First-principles data

[rSCAN] hexagonal TiB2: electronic DOS in a window of about ±0.2 eV centered on the Fermi energy = 0.131 states/eV per atom
[MS-B86bl] Ir1 Pt1 [R-3m]: electronic DOS in a window of about ±0.2 eV centered on the Fermi energy = 1.250 states/eV per atom, Fermi velocity averaged over the Fermi surface = 5.078 10⁵ m/s, total energy with respect to the I41/amd structure = 16.98 meV atom⁻¹
[SCAN] C1 Hf1 [Fm-3m], at the lattice parameters of TiC: electronic DOS in a window of about ±0.2 eV centered on the Fermi energy = 0.115 states/eV per atom
[LAK] Ge1 La2 Sn2 [Cmcm]: electronic DOS in a window of about ±0.2 eV centered on the Fermi energy = 0.644 states/eV per atom